Computed values

Formula; Space group; Case; Method; Remark; Result; experiment
Mg2Zn2S3Te; P3m1; at 4 GPa; DFT-PBEsol; -; lowest zone-center optical phonon frequency (negative if imaginary) 26.14 cm^-1; -
AlInV2O8; C2/m; -; DFT (LDA); doubtful; directionally averaged hole effective mass (harmonic mean) 1.929 mₑ; -
PtNi3; R-3m; -; hybrid DFT (HSE06); -; atomic volume 12.6 A^3/atom; -
zinc-blende ZnS; -; +2% biaxial strain in (110), no Poisson relaxation; hybrid DFT (HSE06); -; computed minimum vertical band gap 3.131 eV; unstrained ZnS (cubic, F-43m): band gap = 3.8 eV (single crystal)
B4P2AsSb; P-4m2; -; GFN1-xTB (tight binding); -; "elastic tensor component C13 86.84 GPa; elastic tensor component C33 265.2 GPa; elastic tensor component C44 130.7 GPa; Poisson's ratio (Voigt–Reuss–Hill average) 0.192; Vickers hardness H_V from an empirical formula 17.27 GPa; polycrystalline longitudinal sound velocity 7.987 km s⁻¹"; -
NbRu3Co2; P-6m2; -; AM05; -; magnetic moment 0.35 μB/atom; -
CaPbTi2O6; Pmm2; -; DFT (LDA); doubtful; directionally averaged hole effective mass (harmonic mean) 1.378 mₑ; -
Zr3Ge3N8; R-3m; -; DFT-PBEsol; -; atomic volume 11.8 A^3/atom; -
Lu2RuNi3; R-3m; -3.6% biaxial strain in the (10-10) plane, other dimensions held; hybrid DFT (HSE06); -; "DOS within ~0.2 eV of E_F 0.621 states/eV per atom; E(ε) − E(0) 43.70 meV atom⁻¹; mean biaxial stress (tension positive) -14.28 GPa"; -
Pb4MgS5; R-3m; at 2 GPa; hybrid DFT (HSE06); -; computed band gap 0.62 eV; -
AgSnGaF6; P312; -; DFT-PBEsol; -; "lowest zone-center optical phonon frequency (negative if imaginary) -33.10 cm^-1; ⟨ε_∞⟩ 3.158; isotropically averaged refractive index n(λ → ∞) 1.777; birefringence Δn (n_e − n_o) -0.018"; -
MgNiP; P4/nmm; -; PET-OMat-S (machine-learned potential); -; "elastic tensor component C44 59.27 GPa; Poisson's ratio (Voigt–Reuss–Hill average) 0.294; polycrystalline longitudinal sound velocity 6.262 km s⁻¹; shear sound speed (polycrystalline) 3.380 km s⁻¹; Debye temperature (elastic) 463.1 K"; -